With HSE06-D3//r2SCAN+rVV10, we obtain for pyridine adsorbed on β-Si3N4(0001) with 6.0 NH2 and 6.0 NH per nm² (associative (non-dissociative) adsorption at 0.67 nm⁻²) (remark: not checked against measurements) an adsorption energy (negative if bound) of -0.45 eV. With ωB97M-V//r2SCAN+rVV10, we obtain for adsorbed HfF<sub>4</sub> on amorphous SiO<sub>2</sub> at an OH coverage of 4.1 groups per nm² (associative (non-dissociative) adsorption at 0.69 nm⁻²) (remark: the same calculation in r2SCAN+rVV10 missed its lab check; one small patch, and a learned potential made the glass; the surface is metastable, as it has a lower form) an adsorption energy (negative if bound) of -1.63 eV. Calculations on SiMe2(NMe2)2 adsorbed on TiN(111), with a full layer of NH in the places of the next N (associative (non-dissociative) adsorption at 1.08 nm⁻²) with r2SCAN+rVV10 (remark: not checked against measurements; an idealized termination) yield an adsorption energy (negative if bound) of -0.64 eV. With RPBE//rev-vdW-DF2, we obtain for SiH3Cl adsorbed on Si-terminated tetragonal MoSi2(112) precovered with 14.5 F per nm² (1.24 nm² cell) (remark: the same calculation in rev-vdW-DF2 missed its lab check on clean surfaces; the surface itself rearranges; the layer has a lower arrangement that the search missed; may include a further rebuilding of the surface) an adsorption energy (negative if bound) of 0.32 eV and a change in adsorption energy from the clean surface (positive if weaker) of 0.18 eV. With rev-vdW-DF2, we obtain for ClF3 adsorbed on Ru(0001), with a full layer of H in fcc hollows (coverage 0.99 per nm², intact) (remark: not checked against measurements; at best metastable, as a reacted form is lower in r2SCAN+rVV10) an adsorption energy (negative if bound) of -0.51 eV. Calculations on HCl adsorbed on chlorinated α-Al2O3(0001), with 5.1 terminal Cl and 5.1 bridging OH per nm² (associative (non-dissociative) adsorption at 0.73 nm⁻²) with ωB97M-V//r2SCAN+rVV10 (remark: not checked against measurements) yield an adsorption energy (negative if bound) of -0.15 eV. With r2SCAN+rVV10, we obtain for AlMe2Cl adsorbed on Si(111), with one H on each top Si atom (coverage 0.87 per nm², intact) (remark: not checked against measurements; counts from the monomer, though the vapour can be largely dimers) an adsorption energy (negative if bound) of -0.44 eV. Calculations on CF2 adsorbed on fluorinated monoclinic HfO2(001), with 7.6 bridging F per nm² (coverage 0.95 per nm², intact) with HSE06-D3//r2SCAN+rVV10 (remark: not checked against measurements; one of several forms of this termination; the surface is metastable, as it has a lower form; at best metastable, as a reacted form is lower in r2SCAN+rVV10) yield an adsorption energy (negative if bound) of -1.28 eV.